Simulation summary

At the r2SCAN, from the optical spectrum level, Pr2Au3Sb (Pmm2) shows a free-carrier plasma frequency ω_p of 3.39 eV. According to r2SCAN, from the optical spectrum, Sc4SiS2 (C2/m) has a free-carrier plasma frequency ω_p of 2.77 eV.